First-principles data

* MnFe<sub>3</sub>Al<sub>4</sub> (P4/mmm, No. 123), substitutional chromium on the iron site (Cr<sub>Fe</sub>) (site 2 of 2), site fraction 1/12: BEEF-vdW (remark: doubtful: it includes the strain energy of another functional's geometry) substitutional energy 0.51 eV
* La<sub>3</sub>TiAlS<sub>7</sub> (P6<sub>3</sub>, No. 173), substitutional selenium on the sulfur site (Se<sub>S</sub>) (site 3 of 3), site fraction 1/14: r²SCAN+rVV10 (remark: doubtful: it includes the strain energy of another functional's geometry) substitutional energy 0.44 eV
* La<sub>3</sub>AuAl<sub>3</sub>Si<sub>2</sub>(10-10) surface (P-62m, No. 189), slab thickness = 6.2 Å: HSE06 (remark: doubtful: it includes the strain energy of another functional's geometry) surface energy 0.97 J/m²
* Ti4NbRu5 (P4/mmm): PBEsol elastic modulus C<sub>33</sub> 413.3 GPa, elastic modulus C<sub>44</sub> 92.63 GPa, ν<sub>VRH</sub> 0.304, polycrystalline P-wave velocity 6.485 km/s, polycrystalline shear wave velocity 3.438 km/s, θ<sub>D</sub> from elastic constants 470.6 K
* Mg<sub>3</sub>HfTi<sub>2</sub>N<sub>6</sub> (C2/m, No. 12), neutral nitrogen self-interstitial (N<sub>i</sub>), 48-site supercell: r2SCAN total magnetization of the cell 1 μB, maximum spin magnetic moment on a single atom 0.250 μB
* ZrTaCoSi<sub>2</sub> (I-4m2, No. 119): r2SCAN ΔE<sub>f</sub> -0.46 eV atom⁻¹
* PtTe2 (P-3m1): r2SCAN average DOS within approximately ±0.4 eV of the Fermi level 0.364 states/eV per atom
* K2NiF4-type C2S (I4/mmm, No. 139), substitutional magnesium on the calcium site (Mg<sub>Ca</sub>), site fraction 1/10: r2SCAN a 3.551 Å, c-axis lattice parameter 11.57 Å, mean dopant–neighbour distance over the 9 closest atoms 2.431 Å, change in average atomic volume -1.389 %